tetragonal Sr$_{2}$Cu$_{2}$MgO$_{2}$Se$_{2}$ in No. 139 | DFT (PBEsol) | harmonic average of the effective mass of holes over crystal directions 0.503 m_e | shear modulus (VRH average) 42.04 GPa | VRH Young's modulus 107.4 GPa | elastic tensor component C$_{11}$ 174.8 GPa | elastic tensor component C$_{12}$ 56.24 GPa
ZrTiO4 in C2, -3% biaxial strain in the (001) plane | r2SCAN meta-GGA | lattice constant a 5.372 Å | lattice parameter b 5.384 Å | lattice parameter c 5.910 Å | crystal density 4.437 g cm⁻³ | nearest-neighbor distance averaged over all atoms 1.971 Å | shortest O–neighbor distance in the first coordination shell 1.946 Å; vs lab value: unstrained ZrTiO4 (orthorhombic, Pbcn): density = 5.15 g/cm³ (theoretical density from unit cell)
orthorhombic Ag$_{2}$CdZrSe$_{2}$Te$_{2}$ in No. 42 | DFT (PBEsol) (remark: without LO-TO splitting) | highest phonon wavenumber at q = 0 (without LO–TO splitting) 258 cm^-1
monoclinic Cd$_{5}$S$_{4}$Se in No. 8 | Stillinger-Weber (force field) | bulk modulus 59 GPa